(100)-oriented orthorhombic BaH2TeO2F4 surface (space group Pmn2_1, No. 31), 12.3 Å film / hybrid DFT (HSE06) / IP 7.87 eV
Ca2Au2AsSb (space group P3m1), (11-20) surface, 4.5 Å film / DFT (PBEsol) / IP 3.78 eV
(001)-oriented monoclinic SrGeN2 surface (space group P2_1/c, No. 14), 5.2 Å film / DFT (r2SCAN) / IP 3.40 eV
CaO3, (010) film, about 9 Å thick / DFT (PBEsol) / IP 4.92 eV
Hf2Pt3S7Se3 (space group Cm), sheet, 1 layer / HSE06+D3(BJ) (remark: doubtful) / IP 6.03 eV
(11-20)-oriented rhombohedral Al3InAs2Sb2 surface (space group R3m, No. 160), 8.5 Å film / hybrid DFT (HSE06) / IP 5.39 eV
(11-20)-oriented rhombohedral ZnCd2BeS4 surface (space group R3m, No. 160), 5.8 Å film / DFT (r2SCAN) / IP 6.28 eV
(100)-oriented tetragonal AlCd2AgO4 surface (space group I-42m, No. 121), 7.6 Å film / HSE12s (remark: doubtful: this k-mesh is coarse for a metal) / IP 7.68 eV
tetragonal LiO2Cl (space group P4_2/ncm, No. 138), sheet, 2 layers / DFT (LDA) / IP 4.93 eV
(0001)-oriented hexagonal InCa3N3 surface (space group P6_3/m, No. 176), 12.5 Å film / BLYP / IP 3.76 eV
Cd3Zn2SSe4 (space group R3m), (11-20) surface, 4.1 Å film / DFT (r2SCAN) / IP 6.07 eV
YGe2NbO6 (space group Amm2), (010) surface, 9.3 Å film / SOGGA / IP 6.14 eV
trigonal PoBiBr (space group P3m1, No. 156), sheet, 1 layer / HSE06+D3(BJ) (remark: doubtful) / IP 5.69 eV
(110)-oriented cubic double perovskite InKCs2Cl6 surface, 11.5 Å film / DFT (r2SCAN) / IP 6.92 eV
(11-20)-oriented hexagonal BiSF surface (space group P6_3mc, No. 186), 6.0 Å film / DFT (PBEsol) / IP 5.57 eV
(110)-oriented orthorhombic SnTiS2Se2 surface (space group Imm2, No. 44), 10.2 Å film / optB88-vdW / IP 5.91 eV
(010)-oriented wolframite-type MoMgO4 surface, 11.4 Å film / HISS / IP 8.66 eV
LiAuS2 (space group C2/m), (100) surface, 10.1 Å film / SCAN / IP 6.16 eV
(010)-oriented orthorhombic Ga2O3 surface (space group Pbcn, No. 60), 5.0 Å film / hybrid DFT (HSE06) / IP 7.55 eV
(10-10)-oriented trigonal MoZrN2 surface (space group P31m, No. 157), 6.0 Å film / HISS / IP 3.30 eV
(100)-oriented monoclinic IrSiTe surface (space group P2_1/c, No. 14), 11.5 Å film / DFT (r2SCAN) / IP 5.25 eV
(001)-oriented tetragonal ZrCu4S4 surface (space group I-42m, No. 121), 5.3 Å film / DFT (LDA) / IP 5.34 eV
SnGe5 (space group P21/m), (010) surface, 8.2 Å film, hydrogen-capped / hybrid DFT (HSE06) / IP 4.72 eV
(010)-oriented orthorhombic ordered K0.5Li0.5Br surface (space group Cmcm, No. 63), 7.2 Å film / DFT (PBEsol) / IP 6.62 eV
Ga2BN3 (space group Imm2), (100) surface, 4.4 Å film / hybrid DFT (HSE06) / IP 6.04 eV
(100)-oriented orthorhombic Ga3In2AsSb4 surface (space group Imm2, No. 44), 8.7 Å film / WC / IP 4.44 eV
(010)-oriented orthorhombic ordered AgCl0.5Br0.5 surface (space group Fmm2, No. 42), 17.7 Å film / WC / IP 5.97 eV
zinc-blende BP (space group F-43m), (110) surface, 9.6 Å film / DFT (LDA) / IP 5.75 eV
(11-20)-oriented rhombohedral NbRbCl6 surface (space group R-3, No. 148), 4.7 Å film / N12-SX / IP 8.32 eV
(11-20)-oriented rhombohedral RbBrF2 surface (space group R-3m, No. 166), 6.8 Å film / N12 / IP 5.61 eV
AgInGeO4 (space group I-4), (100) surface, 8.1 Å film / DFT (r2SCAN) / IP 7.27 eV
(11-20)-oriented trigonal PdCsO6I surface (space group P312, No. 149), 10.3 Å film / hybrid DFT (HSE06) / IP 7.17 eV